At the DFT-PBEsol level, Mg2CuGaSe4 in I-42m (ε_[110] = +0.8%, uniaxial) shows a cell volume per atom of 24 Å³/atom.
At the PBEsol+SOC level, Cs2PbH4 in I4/mmm shows a Voigt–Reuss–Hill shear modulus of 10.06 GPa, a Young's modulus (Voigt–Reuss–Hill average) of 25.36 GPa, an elastic stiffness coefficient c11 of 43.25 GPa, an elastic stiffness coefficient c12 of 10.42 GPa, an elastic stiffness coefficient c13 of 6.10 GPa and an elastic stiffness coefficient c33 of 30.00 GPa.